bare surface of amorphous InGaZnO4, band of the symmetric C-H stretch of CH3 bonded to two Zn (one mode per cell) at the reacting site after the step AlMe2* → AlMe* + Me* (earlier: AlMe3 monomer dissociates at its bond to Me), 1.2 nm² cell by PBEsol (remark: such values missed their lab check in r2SCAN+rVV10; one small patch, and a learned potential made the glass; the product may have lower forms) → harmonic frequency ω 2909 cm-1
α-quartz silica (P3221), (B(Si)–Li(i)) defect complex, charge +1, spin 1/2, about C1 symmetry, nucleus: Si with 4 O at 1.59 to 1.67 Å, 1.67 Å from the atom with the most spin by HSE06 (remark: the isotropic part lacks core polarization) → isotropic hyperfine interaction with the ²⁹Si nucleus 34.5 MHz, ²⁹Si anisotropic hyperfine parameter b (with A∥ = a + 2b) -0.88 MHz
pristine bixbyite-type In2O3(111), O atom (bonded to C, and to 2 In of the surface) of intact adsorbed HCOOH, coverage 0.56 per nm² by r2SCAN+rVV10 (remark: at best metastable, as a reacted form is lower; a bond of the surface opens) → O-C bond distance 1.43 Å, shortest O–In bond length to the surface 2.17 Å, d_max(O–In) to the surface 2.19 Å, height h above the top non-H atom of the adsorbate-free slab 0.1 Å
6-cation-layer free-standing (0001) slab of hexagonal wurtzite GaN (P63mc), 2×2 cell, with 3 × (OH⁻ added on the positive face and H⁺ added on the negative face) per 35 Å² cell by r2SCAN+rVV10 (remark: not checked against measurements; sensitive to the arrangement of H) → vacuum level difference between the polar faces (positive minus negative) 0.86 eV
orthorhombic titanium disilicide (TiSi2) (Fddd), Y diffusion by exchange with a vacancy, on Ti's site, paired with a vacancy of Ti, axes a < b < c by RPBE on r2SCAN geometries (remark: the same calculation in r2SCAN missed its lab check; an upper bound) → activation energy of diffusion at a fixed vacancy concentration 3.33 eV
amorphous 1:2:1 indium-gallium-zinc oxide, Zn atom (bonded to 4 O; 3.71 Å from the defect) at an O vacancy (charge +2; the missing O was bonded to 2 Ga and 2 Zn; nearest metals Ga at 2.1 Å, Zn at 2.2 Å, Zn at 2.5 Å, Ga at 2.6 Å and Ga at 3.4 Å) by r2SCAN (remark: not checked against measurements; a learned potential made the glass; without the cell's charged background, about 0.2 eV higher per unit of positive charge; with the core hole its sign may differ) → Zn 1s XPS binding energy shift (initial-state approximation) referenced to the mean of all Zn sites in the defect-free film 0.36 eV, defect-induced initial-state shift in the Zn 1s binding energy of the same atom -0.06 eV
fluorinated monoclinic HfO2(-111) surface at a F coverage of 18.3 nm⁻², reaction HfBr* + F* + HBr(g) → HfBr2* + HF(g) at a top Hf atom (originally bonded to 6 F; already out on the surface, 6.3 Å from its lattice site), in a rebuilt form of the surface, 1.31 nm² cell by HSE06-D3(BJ)//r2SCAN+rVV10 (remark: not checked against measurements; the surface has many rebuilt forms, and lower ones may exist; the surface is metastable, as it has a lower form) → reaction energy for uptake of the ligand 0.12 eV
interstitial H in amorphous Sn-Zn oxide (Sn:Zn = 1:2), mean over O sites bonded to 1 Sn + 3 Zn by r2SCAN (remark: a learned potential made the glass; not checked against measurements) → ΔE relative to the O-site average, q = +1 0.02 eV